DFT results

| Crystal | System | Functional | Remark | Gibbs energy rise at 25 °C (between the two points that set ωB97M-V's barrier) [kJ/mol] |
|---|---|---|---|---|
| acid hydrolysis of the In–As bond in the InAs cluster model In(OH)2(H2O)-AsH2 by aqueous H3O⁺ | with 1 more explicit water and 1 M etchant, by hydrolysis | B3LYP-D4/C-PCM | this method missed its lab check; the metal has fewer neighbors than in many solids, so may react far more easily than its film; the metal may hold too few waters; with so few waters the barrier may be far off; ωB97M-V's barriers on metals are below measured ones | 96.0 |